At the evGW0@r2SCAN level, HfRuTe [F-43m] shows a calculated smallest direct gap of 0.550 eV.
At the r2SCAN+rVV10 level, ilmenite-type zinc tin trioxide [R-3] (uniaxially strained by +1.2% along [0001]) shows a volume of 11.4 Å³ per atom.
According to TASK, CdMgSeTe [I212121] has a mean electron effective mass of 0.24 electron masses.
According to r2SCAN+SOC, BaMgPd2Zn2 [P-3m1] (-0.5% (11-20) biaxial strain) has a density of states within about 0.2 eV of the Fermi level of 0.413 states/eV per atom, an energy relative to the unstrained cell of 0.264 meV/atom and a mean in-plane stress, positive in tension of -0.389 GPa.
According to optPBE-vdW, AlB2GaO7Sr [R3] (+3% (0001) biaxial strain) has a calculated band gap of 3.99 eV.
At the r2SCAN+rVV10 level, AlMnNiPt [F-43m] shows a formation energy of -0.70 eV per atom.
According to MACE-MPA-0 (machine-learned potential), Sr2AgAl [Amm2] has a bulk modulus of 25 GPa.
At the r²SCAN level, AgAuMg2 [P4/mmm] shows a calculated band gap of 0.00 eV.